- (110)-oriented Cr3Si-type Nb3Sb surface, terminated by half a layer of Sb, with Nb beneath: r²SCAN azimuthally averaged tensile surface stress 2.7 N/m
- (010)-oriented YBiO4 surface [P2/c], terminated by 2 O, with Y beneath: r²SCAN azimuthally averaged tensile surface stress 1.6 N/m
- (001)-oriented BaPtCd2 surface [Cmcm], Cd-terminated, with BaPt beneath: r²SCAN azimuthally averaged tensile surface stress 0.3 N/m
- Ge4Se3S [Pmn21], (010) surface, ending in Ge2Se2 over Ge2SeS: r²SCAN azimuthally averaged tensile surface stress 0.4 N/m
- (0001)-oriented rhombohedral Al4C3 surface [R-3m], Al-terminated, with C beneath: r²SCAN azimuthally averaged tensile surface stress 2.6 N/m
- (111)-oriented Ru2TiSi surface [Fm-3m], terminated by half a layer of Ti, with Ru beneath: r²SCAN azimuthally averaged tensile surface stress 2.9 N/m
- (100)-oriented K2Y4Cu4Se9 surface [C2/m], terminated by half a layer of Se, with K beneath: r²SCAN azimuthally averaged tensile surface stress -0.1 N/m
- (001)-oriented FeGe2 surface [C2/m], Ge-terminated, with Fe beneath: r²SCAN azimuthally averaged tensile surface stress 1.6 N/m
- (100)-oriented Heusler Ni2MnGe surface, terminated by half a layer of Ni, with MnGe beneath: r²SCAN azimuthally averaged tensile surface stress 1.1 N/m
- (101)-oriented HfAu2 surface [I4/mmm], Au-terminated, with Hf beneath: r²SCAN azimuthally averaged tensile surface stress 1.7 N/m
- (001)-oriented CsOH·3H2O surface [P21/c], H-terminated, with H beneath: r2SCAN+rVV10 azimuthally averaged tensile surface stress 0.4 N/m
- Bi3SbSe3 [P21/m], (001) surface, ending in BiSe2 over 2 Bi: r2SCAN+rVV10 azimuthally averaged tensile surface stress -0.1 N/m